DFT results

According to PET-OMat-S (machine-learned potential), Al$_{3}$In$_{2}$P$_{2}$Sb$_{3}$ [R3m, #160] has a lowest optical-branch frequency at the BZ center (negative for an imaginary mode) of 31.23 1/cm. At the PBEsol level, Pd$_{4}$Si [Cmmm, #65] shows a lowest optical-branch frequency at the BZ center (negative for an imaginary mode) of 99.69 1/cm, an e-ph coupling constant of 0.174 and an electron mean free path at 300 K of 16.19 nm. According to r2SCAN, Pt2Mo-type Ni$_{2}$Mo [Immm, #71] ((001) plane strained biaxially by -3%) has a lowest optical-branch frequency at the BZ center (negative for an imaginary mode) of 172.7 1/cm. At the HSE06 level, GaGe$_{2}$Sb [I-42d, #122] shows a lowest optical-branch frequency at the BZ center (negative for an imaginary mode) of 65.32 1/cm. At the PBEsol level, Pb3CdS4 [C2/m] shows a lowest optical-branch frequency at the BZ center (negative for an imaginary mode) of 50.60 1/cm. According to HSE12, Sr2PdPt [R3m] has a lowest optical-branch frequency at the BZ center (negative for an imaginary mode) of 72.72 1/cm. At the PBEsol level, zinc-blende InP [F-43m] (+2% biaxial strain in the (110) plane, other dimensions held) shows a lowest optical-branch frequency at the BZ center (negative for an imaginary mode) of 276.7 1/cm. According to HSEsol, Ga$_{2}$Cu$_{2}$ScY [P-3m1, #164] (P = 6 GPa) has a lowest optical-branch frequency at the BZ center (negative for an imaginary mode) of 99.45 1/cm.